decomposition of surface-bound RuOF to surface-bound RuO and F on Ru(0001) with 7.9 coadsorbed O atoms per nm², periodic surface cell of 1.02 square nanometres
functional: harmonic transition-state theory on rev-vdW-DF2
remark: this method missed its lab check on clean surfaces' barriers; the barrier may be too high, as the path starts above the reactants' lowest state
log10 of the forward rate constant in s⁻¹ (200 °C): -0.3
log10 of the forward rate constant in s⁻¹ (300 °C): 2.1
log10 of the forward rate constant in s⁻¹ (400 °C): 3.7
log10 of the backward rate constant in s⁻¹ (300 °C, per site at unit coverages): 10.1

reaction Al(acac)(CH3)2* → Al(CH3)2* + acac* on Mo(321), acac: acetylacetonate
functional: harmonic transition-state theory on rev-vdW-DF2
remark: this method missed its lab check on barriers; the barrier may be far too high, as the path may not begin at the reactant's lowest pose
log10 of the forward rate constant in s⁻¹ (200 °C): 4.2
log10 of the forward rate constant in s⁻¹ (300 °C): 5.8
log10 of the forward rate constant in s⁻¹ (400 °C): 7.0
log10 of the backward rate constant in s⁻¹ (300 °C, per site at unit coverages): 4.3
log10 of the reaction probability per collision from the gas (300 °C): 0.0